{"compound": "Cu2 Sc3 Zn1", "space_group": "#164", "method": "DFT-r2SCAN", "hyperbolic bandwidth [eV]": 0.00, "mean interband ε″ (800–2500 nm)": 17}
{"compound": "Rh2 Sc6 Zn1", "space_group": "#71", "method": "DFT-r2SCAN", "hyperbolic bandwidth [eV]": 0.00, "mean interband ε″ (800–2500 nm)": 43}
{"compound": "La4Ni2In5", "space_group": "P2/m", "method": "DFT-r2SCAN", "hyperbolic bandwidth [eV]": 0.00, "mean interband ε″ (800–2500 nm)": 41}
{"compound": "Hf1 Zn3", "space_group": "#63", "method": "DFT-r2SCAN", "hyperbolic bandwidth [eV]": 0.00, "mean interband ε″ (800–2500 nm)": 28}